{"formula": "Pt2YSi2", "sg": "P4/nmm, No. 129", "xc": "MACE-MPA-0 (machine-learned potential)", "formation energy [eV atom⁻¹]": -1.10}
{"formula": "HfCrF6", "sg": "Fm-3m, No. 225", "xc": "PBE", "formation energy [eV atom⁻¹]": -3.21}
{"formula": "AsGaAl2N4", "sg": "Pm, No. 6", "xc": "PBE", "remark": "doubtful: it includes the strain energy of another functional's geometry", "formation energy [eV atom⁻¹]": -0.58}
{"formula": "MoNbCN", "sg": "R3m, No. 160", "xc": "optB88-vdW", "remark": "doubtful: it includes the strain energy of another functional's geometry", "formation energy [eV atom⁻¹]": -0.67}
{"formula": "HfTiSr2O6", "sg": "P4/mmm, No. 123", "xc": "TPSS", "formation energy [eV atom⁻¹]": -3.32}
{"formula": "Cr2FeSe4", "sg": "Fd-3m, No. 227", "xc": "r2SCAN", "formation energy [eV atom⁻¹]": -0.70}
{"formula": "Sn8AuCu", "sg": "C222, No. 21", "xc": "PW91", "formation energy [eV atom⁻¹]": 0.01}
{"formula": "Ga3YN4", "sg": "Pm-3m, No. 221", "xc": "PET-OMAD-S (machine-learned potential)", "formation energy [eV atom⁻¹]": -0.38}